Calculated properties

Task: estimate the DFT-HSE06 result for the point defect Se_i in orthorhombic HgBaSe2 (Pmc21) (remark: further charges may be stable).
Answer: transition level above valence band (+2/0) 0.42 eV and transition level below conduction band (+2/0) 1.14 eV

Q: What does DFT-r2SCAN give for the (La_Zr + Ga_Zr) complex in monoclinic ZrO2 (P21/c) (remark: the host may rearrange around Ga_Zr–La_Zr(0))?
A: The transition level above valence band (0/-2) is 0.84 eV.

Task: estimate the DD-RSH-CAM result for Fe on Ga's site in Ag2Ga2TeSe3 (C2).
Answer: transition level above valence band (0/-1) 0.57 eV and transition level below conduction band (0/-1) 1.18 eV

Q: What does r2SCAN+rVV10 with HSE06 band edges give for the point defect Se_i in orthorhombic ZnMgSe2 (Pna21)?
A: The transition level above valence band (+2/+1) is 0.11 eV, the transition level below conduction band (+2/+1) is 3.02 eV, the transition level above valence band (+1/0) is 0.59 eV, the transition level below conduction band (+1/0) is 2.53 eV, the transition level above valence band (0/-2) is 2.67 eV and the transition level below conduction band (0/-2) is 0.46 eV.

Task: estimate the DFT-r2SCAN result for Mg on Hf's site in monoclinic HfO2 (P21/c).
Answer: transition level above valence band (0/-2) 0.48 eV

Q: What does DD-RSH-CAM give for As on S's site in beta-GaS (P63/mmc) (remark: further charges may be stable)?
A: The transition level above valence band (0/-1) is 0.82 eV and the transition level below conduction band (0/-1) is 1.96 eV.

Task: estimate the DFT-HSE06 result for the point defect Ge_P in orthorhombic InSiP3 (Pnma) (on the 8d position, fractional coordinates 0.1, 0.07, 0.59).
Answer: transition level above valence band (0/-1) 0.02 eV and transition level below conduction band (0/-1) 0.49 eV

Q: What does r2SCAN with HSE06 band edges give for V on W's site in Ba2SrWO6 (R-3)?
A: The transition level above valence band (+2/+1) is 0.75 eV, the transition level below conduction band (+2/+1) is 3.69 eV, the transition level above valence band (+1/-1) is 1.59 eV, the transition level below conduction band (+1/-1) is 2.85 eV, the transition level above valence band (-1/-2) is 3.76 eV and the transition level below conduction band (-1/-2) is 0.68 eV.

Q: What does DFT-HSE06 give for the point defect Cl_O in orthorhombic Al4BaO7 (Pmn21) (site 4b, x/a = 0.13, y/b = 0.73, z/c = 0.83)?
A: The transition level above valence band (+1/-1) is 5.61 eV and the transition level below conduction band (+1/-1) is 0.45 eV.

Q: What does DFT-HSE06 give for the point defect Ge_As in tetragonal As2O5 (site 4a: 0.1 0.1 0)?
A: The transition level above valence band (+1/0) is 0.63 eV, the transition level below conduction band (+1/0) is 3.06 eV, the transition level above valence band (0/-1) is 1.07 eV and the transition level below conduction band (0/-1) is 2.62 eV.

Q: What does DD-RSH-CAM give for the point defect V_Cu in stannite GaZn2CuSe4?
A: The transition level above valence band (0/-1) is 0.06 eV and the transition level below conduction band (0/-1) is 2.37 eV.

Q: What does DFT-HSE06 give for N on O's site in ilmenite-type LiNbO3 (R-3) (remark: further charges may be stable)?
A: The transition level above valence band (+3/-1) is 2.46 eV and the transition level below conduction band (+3/-1) is 3.03 eV.